Formula & Symmetry & Case & Method & Remark & Result \\
\hline
UNi2 & P63/mmc & neutral Ni vacancy (site 1 of 2), 36-atom cell & PBEsol & - & density of states within about 0.4 eV of the Fermi level 1.828 states/eV per atom; spin polarisation near the Fermi level 22.80 %; net spin moment of the cell 14.9 μB; largest spin moment on one atom 1.078 μB \\
hexagonal intermetallic Ti$_4$In$_3$(10$\bar{1}$1) surface & P6$_3$/m & 7.8 Å thick & vdW-DF3-opt1 & doubtful: it includes the strain energy of another functional's geometry & surface energy 1.62 J/m2 \\
tetragonal intermetallic MoIr$_2$Al & P4/mmm & - & r2SCAN+SOC & - & formation energy -0.66 eV/atom \\
AgCdHgBSe4 & I-4 & - & HSE06 & - & calculated band gap 0.71 eV \\
tetragonal MgCdGe$_2$P$_4$ & I$\bar{4}$ & $\mathrm{Ag_{Cd}}$, 1-in-5 replacement & r2SCAN & doubtful: the moment doesn't fit the electron count, so bands are partly filled on this k-mesh & net spin moment of the cell 0.750 μB; largest spin moment on one atom 0.099 μB \\
rhombohedral Ba$_2$PI(11$\bar{2}$0) surface & R$\bar{3}$m & 7.0 Å thick & HSE12+SOC & - & ionization energy 3.32 eV \\
tetragonal intermetallic BaPt$_2$Ga$_2$ & P4/nmm & - & MACE-MPA-0 (machine-learned potential) & without LO-TO splitting & highest zone-center phonon frequency 172 cm-1 \\
tetragonal intermetallic W$_3$Mo$_3$Pt$_2$ & P$\bar{4}$m2 & neutral $\mathrm{V_{Pt}}$ (next to 4 Mo and 8 W), relative to the pure elements, supercell of 32 atoms & r2SCAN & - & formation energy 4.28 eV \\
AgCoF4 & Cmmm & (010) surface, 10.9 Å film & MACE-MPA-0 (machine-learned potential) & not the ground state & surface energy 0.09 J/m2 \\
rhombohedral scandium carbide (Sc$_3$C) & R$\bar{3}$m & - & HSE06 & - & density of states within about 0.4 eV of the Fermi level 0.809 states/eV per atom \\
rubidium cobalt oxide (RbCo$_3$O$_6$) & - & (010) film, with a thickness of about 13 Å, orientation given in the ordered crystal's own axes & LDA & - & net magnetic moment 0.33 μB/atom \\
monoclinic intermetallic Pt$_5$Al(100) surface & C2/m & 22.9 Å thick & PBEsol & - & calculated band gap 0.00 eV \\